{"compound": "non-crystalline Ga-Zn oxide of metal composition Ga:Zn = 1:2", "system": "Zn atom (bonded to 5 O; 2.77 Å from the defect) at interstitial H (charge +1; as a hydroxyl; nearest metals Zn at 2.3 Å, Zn at 2.5 Å, Ga at 2.6 Å, Zn at 2.8 Å and Zn at 2.9 Å)", "method": "r2SCAN", "remark": "not checked against measurements; a learned potential made the glass; without the cell's charged background, about 0.2 eV higher per unit of positive charge; with the core hole its sign may differ", "initial-state Zn 1s binding-energy shift (relative to its element's mean in the defect-free film) [eV]": -0.23, "initial-state Zn 1s binding-energy shift (relative to the same atom without the defect) [eV]": 0.29}
{"compound": "non-crystalline In-Zn oxide of metal composition In:Zn = 1:5", "system": "Zn atom (bonded to 4 O; 3.93 Å from the defect) at an O vacancy (charge +2; the missing O was bonded to 2 In and 2 Zn; nearest metals Zn at 2.0 Å, In at 2.4 Å, Zn at 2.6 Å, In at 2.9 Å and Zn at 3.3 Å)", "method": "r2SCAN", "remark": "not checked against measurements; a learned potential made the glass; without the cell's charged background, about 0.2 eV higher per unit of positive charge; with the core hole its sign may differ", "initial-state Zn 1s binding-energy shift (relative to its element's mean in the defect-free film) [eV]": -0.09, "initial-state Zn 1s binding-energy shift (relative to the same atom without the defect) [eV]": 0.02}
{"compound": "a-In–Ga–Zn–O with cation ratio In:Ga:Zn = 2:3:1", "system": "Zn atom (bonded to 4 O; to 5 O without the defect; 3.64 Å from the defect) at interstitial H (charge -1; as a hydroxyl; nearest metals In at 2.6 Å, Ga at 2.6 Å, In at 2.7 Å, Ga at 2.8 Å and In at 2.8 Å)", "method": "r2SCAN", "remark": "not checked against measurements; a learned potential made the glass; metals trap two of the electrons, and in HSE06 such forms are almost never as stable as charge +1; includes a lasting rearrangement of the glass; without the cell's charged background, about 0.2 eV higher per unit of positive charge; with the core hole its sign may differ", "initial-state Zn 1s binding-energy shift (relative to its element's mean in the defect-free film) [eV]": -0.05, "initial-state Zn 1s binding-energy shift (relative to the same atom without the defect) [eV]": -0.23}
{"compound": "a-In–Ga–Zn–O with cation ratio In:Ga:Zn = 2:1:2", "system": "Zn atom (bonded to 4 O; 3.78 Å from the defect) at an O vacancy (charge +2; the missing O was bonded to 2 In and 1 Zn; nearest metals In at 2.3 Å, Zn at 2.6 Å, Zn at 2.8 Å, In at 2.9 Å and Zn at 3.2 Å)", "method": "r2SCAN", "remark": "not checked against measurements; a learned potential made the glass; without the cell's charged background, about 0.2 eV higher per unit of positive charge; with the core hole its sign may differ", "initial-state Zn 1s binding-energy shift (relative to its element's mean in the defect-free film) [eV]": 0.11, "initial-state Zn 1s binding-energy shift (relative to the same atom without the defect) [eV]": 0.09}
{"compound": "non-crystalline Ga-Zn oxide of metal composition Ga:Zn = 1:5", "system": "Zn atom (bonded to 4 O; 2.35 Å from the defect) at interstitial H (charge -1; as a hydroxyl; nearest metals Zn at 2.3 Å, Zn at 2.5 Å, Zn at 2.8 Å, Zn at 3.0 Å and Zn at 3.4 Å)", "method": "r2SCAN", "remark": "not checked against measurements; a learned potential made the glass; metals trap two of the electrons, and in HSE06 such forms are almost never as stable as charge +1; includes a lasting rearrangement of the glass; without the cell's charged background, about 0.2 eV higher per unit of positive charge; with the core hole its sign may differ", "initial-state Zn 1s binding-energy shift (relative to its element's mean in the defect-free film) [eV]": 0.27, "initial-state Zn 1s binding-energy shift (relative to the same atom without the defect) [eV]": -0.19}
{"compound": "a-In–Ga–Zn–O with cation ratio In:Ga:Zn = 1:1:2", "system": "Zn atom (bonded to 4 O; 3.30 Å from the defect) at an O vacancy holding two H (charge 0; as two H on metals; the missing O was bonded to 1 Ga and 2 Zn; nearest metals Ga at 1.9 Å, Zn at 1.9 Å, Zn at 2.1 Å, Zn at 3.1 Å and Ga at 3.3 Å)", "method": "r2SCAN", "remark": "not checked against measurements; a learned potential made the glass; with the core hole its sign may differ", "initial-state Zn 1s binding-energy shift (relative to its element's mean in the defect-free film) [eV]": -0.25, "initial-state Zn 1s binding-energy shift (relative to the same atom without the defect) [eV]": -0.01}
{"compound": "non-crystalline In-Zn oxide of metal composition In:Zn = 2:1", "system": "Zn atom (bonded to 4 O; 3.63 Å from the defect) at interstitial H (charge -1; as H on metal; nearest metals In at 1.8 Å, In at 1.9 Å, Zn at 2.9 Å, In at 3.0 Å and In at 3.2 Å)", "method": "r2SCAN", "remark": "not checked against measurements; a learned potential made the glass; usually not the lowest form at this charge; without the cell's charged background, about 0.2 eV higher per unit of positive charge; with the core hole its sign may differ", "initial-state Zn 1s binding-energy shift (relative to its element's mean in the defect-free film) [eV]": 0.32, "initial-state Zn 1s binding-energy shift (relative to the same atom without the defect) [eV]": 0.02}
{"compound": "a-InGaZnO4 cooled at a rate of 3 × 10¹² K/s", "system": "Zn atom (bonded to 4 O; 3.69 Å from the defect) at an O vacancy (charge +2; the missing O was bonded to 2 In and 1 Ga; nearest metals Ga at 2.3 Å, In at 2.5 Å, Zn at 2.6 Å, In at 2.9 Å and Zn at 3.2 Å)", "method": "r2SCAN", "remark": "not checked against measurements; a learned potential made the glass; includes a lasting rearrangement of the glass; without the cell's charged background, about 0.2 eV higher per unit of positive charge; with the core hole its sign may differ", "initial-state Zn 1s binding-energy shift (relative to its element's mean in the defect-free film) [eV]": -0.04, "initial-state Zn 1s binding-energy shift (relative to the same atom without the defect) [eV]": 0.15}
{"compound": "non-crystalline Ga-Zn oxide of metal composition Ga:Zn = 1:1", "system": "Zn atom (bonded to 5 O; 3.98 Å from the defect) at an O vacancy holding one H (charge +1; as H on metal; the missing O was bonded to 1 Ga and 3 Zn; nearest metals Zn at 1.9 Å, Zn at 1.9 Å, Ga at 2.0 Å, Zn at 2.4 Å and Zn at 3.7 Å)", "method": "r2SCAN", "remark": "not checked against measurements; a learned potential made the glass; without the cell's charged background, about 0.2 eV higher per unit of positive charge; with the core hole its sign may differ", "initial-state Zn 1s binding-energy shift (relative to its element's mean in the defect-free film) [eV]": -0.14, "initial-state Zn 1s binding-energy shift (relative to the same atom without the defect) [eV]": 0.09}